Calculated properties

Compound  Symmetry  Theory  Result
Nb6WFe  I4/mmm, tetragonal  r2SCAN  bulk resistivity times mean free path along the axis where the product is largest 14.4 ×10⁻¹⁶ Ω m²
WRu2  C2/m, monoclinic  r2SCAN  bulk resistivity times mean free path along the axis where the product is largest 12.6 ×10⁻¹⁶ Ω m²
ScCoIn  Cmcm, orthorhombic  r2SCAN  bulk resistivity times mean free path along the axis where the product is largest 24.9 ×10⁻¹⁶ Ω m²; transport spin polarization 63 %
Nb3V2Si3  P6_3/mcm, hexagonal  r2SCAN  bulk resistivity times mean free path along the axis where the product is largest 29.7 ×10⁻¹⁶ Ω m²